Computed values

| Formula | Symmetry | System | Functional | Remark | Result |
|---|---|---|---|---|---|
| HfO2 | Pca21 | F on O's site, charge 0, spin 1/2, on the O site with 3 Hf at a mean 2.10 Å, about C1 symmetry, nucleus: Hf with 7 O at 2.06 to 2.22 Å, 3.38 Å from the atom with the most spin | HSE06 hybrid DFT | hardly checked against measurements for such a metal; this charge is never the stable one; the electron may be partly the host's own; the orbital term is left out, and may be large; the isotropic part lacks core polarization | ¹⁷⁷Hf A-tensor eigenvalue of smallest magnitude 28.8 MHz; intermediate-magnitude principal value of the ¹⁷⁷Hf hyperfine tensor 31.1 MHz; ¹⁷⁷Hf HFC principal value A_ii (greatest in magnitude) 32.3 MHz |
| near-interface oxygen vacancy in a-HfO2/a-In3GaZn2O8 | - | d_int = 0.5 Å (in a-In3GaZn2O8, from interface #2) | HSE06 hybrid DFT | one site in one model; shallow levels aren't counted; the defect moves or rebonds away from this site; a lower structure may be missing | lowest-formation-energy charge state across the whole amorphous In3GaZn2O8 band gap 2 e |
| gas-phase dissociation InMe2(AsH3)⁻ → InMe2⁻ + AsH3 | - | - | ωB97M-V//ωB97X-D3(BJ) | not checked against measurements | energy of dissociation at 0 K 0.14 eV |
| clean amorphous InGaZnO4 surface | - | surface Zn atom (bonded to 3 O, and to N of the adsorbate; 1.4 Å below the adsorbate-free surface's top heavy atom) beside intact adsorbed Ta(NMe2)5, coverage = 0.86/nm2 | r²SCAN+rVV10 | one small patch, and a learned potential made the glass; partly dissociated, with a bond stretched by over 18%; at best metastable, as a reacted form is lower; a bond of the surface opens | shortest Zn–O bond length 1.95 angstrom; length of the longest zinc–oxygen bond 2.12 angstrom; Zn(surface)-N(adsorbate) bond distance 1.99 angstrom |
| vacuum-separated Hf0.5Zr0.5O2 (100) slab containing 6 cation planes and constructed from the non-centrosymmetric orthorhombic structure (space group Pca2_1) | - | polar c axis, alternating Hf and Zr planes, 1×2 supercell, clean surfaces | one-shot HSE06 on r²SCAN+rVV10 orbitals and geometries | not checked against measurements; the k-mesh can miss a band edge | IE (positive polar face) 8.16 eV; ionization potential of the negatively polarized surface 8.35 eV; electron affinity χ of the positively poled surface 3.04 eV; depth of the conduction band minimum below the vacuum level of the negative polar face 3.23 eV; theoretical band-gap energy (counting any surface states) 5.12 eV |
| amorphous In-Ga-O with In:Ga = 1:5 | - | Ga atom (with a share of the trapped electrons; neighbours O at 1.85, 1.90, 2.04 and 2.31 Å; nearest metal Ga at 2.46 Å; 1.59 Å from the defect) at an O vacancy (charge 0; the missing O was bonded to 3 Ga; nearest metals Ga at 1.5 Å, Ga at 1.6 Å, Ga at 2.2 Å, Ga at 3.5 Å and Ga at 3.9 Å) | LAK ΔSCF on r²SCAN geometries | not checked against measurements; a learned potential made the glass | core-electron binding energy shift ΔCEBE of Ga 2p from the Ga mean in the defect-free film -0.63 eV |
| otherwise H-saturated Ge(110) | - | reaction PH2C(CH3)3(g) → PHC(CH3)3* + H* (dissociative adsorption) at two bonded surface atoms (bare Ge and bare Ge), periodic surface cell, 1.36 nm² | RPBE//r²SCAN+rVV10 | not checked against measurements | binding energy before reaction (negative if bound) -0.25 eV; E(product) − E(separated reactants) -0.24 eV |
| isolated neutral S–W atom pair | - | state: lowest found, energy reference: free atoms | scalar-relativistic PBE0 | not checked against measurements; lacks spin-orbit coupling, which matters here | interaction energy at a separation of 1.5 Å 8.475 eV; interaction energy at a separation of 1.6 Å 2.881 eV; interaction energy at a separation of 1.8 Å -2.741 eV; interaction energy at a separation of 2 Å -4.296 eV |
| bond scission in Ta(HBr)NBr* to give TaNBr* and HBr* on the N-terminated ε-TaN(10-11) slab | - | - | r²SCAN+rVV10//rev-vdW-DF2 | this method puts whole depositions too far uphill | reaction energy E_rxn, non-interacting separate adsorbates -0.36 eV |
| CoSi2 | Fm-3m | Si on Co's site | r2SCAN meta-GGA | - | Ω_rel (supercell size: 192 sites) 7.4 Å^3; nearest defect atom–Si distance 2.45 angstrom; net atomic charge of the Si defect atom from Bader analysis -0.79 e |
| single Zn interstitial in low-density amorphous SiO2 | - | charge state 0, ground-state site in each structural model, averaged over models | PBEsol on r²SCAN geometries | not checked against measurements; the glass is a bond-switching model | E_sol vs. bulk Zn 1.51 eV; solution energy relative to a free Zn atom -0.07 eV |
| bare Mo(110) surface | - | MoO2Cl2 adsorbed on a full inhibitor layer of 1,2,4-triazole (bound by triazole → C2H3N3*; 2.6 per nm²), less one molecule per cell,, simulation cell cross-section 1.54 nm² | transition-state theory on r²SCAN+rVV10 | not checked against measurements; with estimated vibrations | Arrhenius desorption activation energy of the intact molecule at 400 °C 5.08 eV; log10 of the prefactor of molecular desorption in s⁻¹ at 400 °C 18.2; log10(k_des/s⁻¹) for molecular desorption at 250 °C -30.8; log10(k_des/s⁻¹) for molecular desorption at 400 °C -19.9; log10(k_des/s⁻¹) for molecular desorption at 550 °C -13.0 |
| P21/c Hf0.75Zr0.25O2 with 3.12% of the cations replaced by Sr, charge-balanced by O vacancies at 1.56% site concentration | - | σ = 0, single SQS configuration, Hf23Zr8SrO63 | HSE06 hybrid DFT | - | mean static dielectric constant at fixed strain 17.7; lowest eigenvalue of the clamped static dielectric tensor 15.2; second-largest principal static permittivity at constant strain 18.4; largest principal static dielectric constant at fixed strain 19.7 |
| alpha-quartz GeO2 | - | O monovacancy, charge +1, spin 1/2, about C1 symmetry, nucleus: O with 2 Ge at 1.74 Å, 4.43 Å from the atom with the most spin | PBEsol on HSE06 geometries | this charge is never the stable one | ¹⁷O hyperfine coupling (A_xx + A_yy + A_zz)/3 -11.0 MHz; ¹⁷O dipolar hyperfine coupling T (A∥ = a_iso + 2T) -1.29 MHz; ¹⁷O nuclear quadrupole coupling e²Qq/h -7.48 MHz; net spin within the atom's Voronoi cell 0.009 electrons |
| the gas-phase ion-pair formation e⁻ + S(OH)(OEt) → S(OH)⁻ + OEt⁺ (rearranged) + e⁻ | - | - | CCSD(T)//ωB97X-D3(BJ) | not checked against measurements | thermochemical reaction threshold ΔE(0 K) 7.49 eV |
| tetragonal AlTi | P4/mmm | F bound to the Ti vacancy, 4-fold Ti-coordinated F, one Al transferred from the Al to the Ti sublattice, relative to the defect-free host, chemical potentials from gaseous F2 and pure Ti | r2SCAN meta-GGA | not checked against measurements; run without spin, though r2SCAN would give the crystal moments | solution energy E_sol excluding zero-point energy -1.05 eV; solution energy E_sol including zero-point energy -1.03 eV |
| wurtzite GaN with Y on 8.33% of the cation sites | - | (0001) film at 0% biaxial strain, one quasi-random Ga44Y4N48 cell, uniform polarization reversal through the layered hexagonal structure | DFT (PBEsol) | - | P_sp (half the switching charge along c) 127.0 μC/cm2 |
| F solute at the Σ3 (111)[1-10] STGB in fcc Cu | - | substitutional solute on the Cu sublattice at the boundary plane, 0.66 nm²/solute | r2SCAN meta-GGA | this method missed its lab check | solute binding energy relative to a substitutional site in bulk Cu, negative if bound 0.01 eV |
| β-Si3N4(0001) with 6.0 NH2 and 6.0 NH per nm² | - | surface N atom (bonded to H and Si, and to Si of the adsorbate; donating an H bond to N; level with the adsorbate-free surface's top heavy atom) beside the adsorbed product of the step N-H* + Si(OEt)4 → N-Si(OEt)3* + EtOH, coverage 0.67 per nm² | r²SCAN on r²SCAN+rVV10 geometries | the product may have lower forms | ground-state QTAIM charge of N -2.02 e; Q_Bader of N (final state, incl. core-hole charge) -1.59 e |
| gas-phase electron-impact dissociative ionization MgBr + e⁻ → Br⁺ + Mg + 2e⁻ | - | - | ωB97M-V//ωB97X-D3(BJ) | not checked against measurements | thermochemical reaction threshold ΔE(0 K) 14.10 eV |
| gaseous SiMe3(NiPr2) | - | name: (diisopropylamino)trimethylsilane | ωB97X-D3(BJ) | - | Si partial atomic charge (Hirshfeld) 0.40 e; Hirshfeld partial charge on each Me ligand -0.10 e; Hirshfeld charge on the diisopropylamido ligand -0.09 e |
| third intermediate in the aqueous cleavage of the Si-N bond of Si(OSiH3)(NH2)2-NHSiH3 (a cluster model of silicon oxynitride) by water | - | 3 further explicit waters, in pure water, associative path; at this point: adduct | ωB97M-V/SMD//B3LYP-D4 | - | Si-N WBO (bond to leaving group) 0.37; IAO charge on the central Si atom 1.75 e; IAO partial charge of the leaving nitrogen atom -0.94 e |
| AlMe3 adsorbed on amorphous SiO2 with 4.1 OH per nm² | - | coverage 0.69 per nm², intact | RPA@PBEsol//r²SCAN+rVV10 | not checked against measurements; one small patch, and a learned potential made the glass; counts from the monomer, though the vapour can be largely dimers; the surface is metastable, as it has a lower form; at best metastable, as a reacted form is lower in r2SCAN+rVV10 | binding energy to the surface (negative if bound) -0.93 eV |
| polar orthorhombic (Pca21) ZrO2 with Sr on 3.12% of the cation sites and compensating vacancies on 1.56% of the O sites | - | (001) film at -2% biaxial strain, one quasi-random Zr31SrO63 cell, uniform polarization reversal with the polar and spacer layers swapping roles | HSE06 on r²SCAN+rVV10 geometries | - | theoretical band-gap energy (at the transition state) 5.25 eV |